Simulation summary

hexagonal AlN (P63mc), N PKA, hexagonal wurtzite lattice, struck atom bound to 4 aluminum atoms, cell of 192 atoms at 0 K, knocked in the [-1 0.57 0.43 0.55] direction, 33° from heading straight for a bonded atom, initial line of flight missing the aluminum atom 1.6 Å ahead by 1.0 Å | r2SCAN molecular dynamics (remark: not checked against measurements; from the kinematics of one head-on collision with a free atom) | minimum hydrogen ion kinetic energy to reach the recoil threshold for any stable defect: 78.6 eV | minimum helium ion kinetic energy to reach the recoil threshold for any stable defect: 28.5 eV | minimum boron ion kinetic energy to reach the recoil threshold for any stable defect: 20.0 eV | minimum fluorine ion kinetic energy to reach the recoil threshold for any stable defect: 20.2 eV | minimum argon ion kinetic energy to reach the recoil threshold for any stable defect: 25.6 eV | minimum arsenic ion kinetic energy to reach the recoil threshold for any stable defect: 37.1 eV
HfO2, O PKA, monoclinic baddeleyite structure, axes a < b < c, β = 99°, bonded to 4 Hf, 192-atom cell at 0 K, kicked along [0.99 -1 -0.94], 71° from pointing at a bonded neighbour, on a line that passes 0.1 Å from the O atom 3.6 Å ahead | r2SCAN molecular dynamics (remark: this method missed its lab check in oxides; may be off, as a trajectory didn't conserve energy well; from the kinematics of one head-on collision with a free atom) | minimum hydrogen ion kinetic energy to reach the recoil threshold for any stable defect: 61.4 eV | minimum helium ion kinetic energy to reach the recoil threshold for any stable defect: 21.4 eV | minimum boron ion kinetic energy to reach the recoil threshold for any stable defect: 14.2 eV | minimum fluorine ion kinetic energy to reach the recoil threshold for any stable defect: 13.8 eV | minimum argon ion kinetic energy to reach the recoil threshold for any stable defect: 16.8 eV | minimum arsenic ion kinetic energy to reach the recoil threshold for any stable defect: 23.6 eV
SiO2, recoiling O atom, α-quartz structure, bonded to 2 Si, 180-atom cell at 0 K, kicked about 3° off [000-1], 45° from pointing at a bonded neighbour, on a line that passes 1.2 Å from the Si atom 1.1 Å ahead | r2SCAN molecular dynamics (remark: this method missed its lab check in oxides; from the kinematics of one head-on collision with a free atom) | minimum hydrogen ion kinetic energy to reach the recoil threshold for any stable defect: 88.3 eV | minimum helium ion kinetic energy to reach the recoil threshold for any stable defect: 30.8 eV | minimum boron ion kinetic energy to reach the recoil threshold for any stable defect: 20.5 eV | minimum fluorine ion kinetic energy to reach the recoil threshold for any stable defect: 19.8 eV | minimum argon ion kinetic energy to reach the recoil threshold for any stable defect: 24.1 eV | minimum arsenic ion kinetic energy to reach the recoil threshold for any stable defect: 34.0 eV
Si3N4, N PKA, beta-Si3N4 lattice, 182 atoms, 0 K, site with 3 Si nearest neighbours and on no triad axis, knock-on direction ca. 3° off one outgoing bond vector, 3° from a direct hit on a bonded atom and 90° from the c axis, extrapolating to pass 0.1 Å from a Si site after 1.7 Å | r2SCAN molecular dynamics (remark: not checked against measurements; from the kinematics of one head-on collision with a free atom) | minimum hydrogen ion kinetic energy to reach the recoil threshold for any stable defect: 179 eV | minimum helium ion kinetic energy to reach the recoil threshold for any stable defect: 64.8 eV | minimum boron ion kinetic energy to reach the recoil threshold for any stable defect: 45.6 eV | minimum fluorine ion kinetic energy to reach the recoil threshold for any stable defect: 45.8 eV | minimum argon ion kinetic energy to reach the recoil threshold for any stable defect: 58.3 eV | minimum arsenic ion kinetic energy to reach the recoil threshold for any stable defect: 84.4 eV
cubic GaAs (F-43m), As PKA, primary knock-on atom with 4 bonds to Ga, directed along [0.17 -1 0.01], 48° from head-on with a bonded neighbor, aimed 1.6 Å wide of the Ga atom 4.4 Å ahead, 144-atom system at 0 K | r2SCAN molecular dynamics (remark: not checked against measurements; from the kinematics of one head-on collision with a free atom) | minimum hydrogen ion kinetic energy to reach the recoil threshold for any stable defect: 286 eV | minimum helium ion kinetic energy to reach the recoil threshold for any stable defect: 77.9 eV | minimum boron ion kinetic energy to reach the recoil threshold for any stable defect: 34.0 eV | minimum fluorine ion kinetic energy to reach the recoil threshold for any stable defect: 23.2 eV | minimum argon ion kinetic energy to reach the recoil threshold for any stable defect: 16.5 eV | minimum arsenic ion kinetic energy to reach the recoil threshold for any stable defect: 15.0 eV
hexagonal SiC (P63mc), C PKA, 4H polytype, PKA on one of the inequivalent sites with 4 Si nearest neighbors, 192-atom supercell at 0 K, recoil along [-0.03 -0.97 1 0.8], 57° from the direction to a bonded neighbor, impact parameter 1.6 Å with the Si atom 4.1 Å ahead | r2SCAN molecular dynamics (remark: not checked against measurements; from the kinematics of one head-on collision with a free atom) | minimum hydrogen ion kinetic energy to reach the recoil threshold for any stable defect: 75.6 eV | minimum helium ion kinetic energy to reach the recoil threshold for any stable defect: 28.8 eV | minimum boron ion kinetic energy to reach the recoil threshold for any stable defect: 21.7 eV | minimum fluorine ion kinetic energy to reach the recoil threshold for any stable defect: 22.8 eV | minimum argon ion kinetic energy to reach the recoil threshold for any stable defect: 30.4 eV | minimum arsenic ion kinetic energy to reach the recoil threshold for any stable defect: 45.3 eV
SiGe (F-43m), recoiling Ge atom, bonded to 4 Si, 144-atom cell at 0 K, kicked about 3° off [111], 68° from pointing at a bonded neighbour, on a line that passes 2.1 Å from the Si atom 4.1 Å ahead | r2SCAN molecular dynamics (remark: not checked against measurements; from the kinematics of one head-on collision with a free atom) | minimum hydrogen ion kinetic energy to reach the recoil threshold for any stable defect: 231 eV | minimum helium ion kinetic energy to reach the recoil threshold for any stable defect: 63.1 eV | minimum boron ion kinetic energy to reach the recoil threshold for any stable defect: 27.7 eV | minimum fluorine ion kinetic energy to reach the recoil threshold for any stable defect: 19.0 eV | minimum argon ion kinetic energy to reach the recoil threshold for any stable defect: 13.7 eV | minimum arsenic ion kinetic energy to reach the recoil threshold for any stable defect: 12.5 eV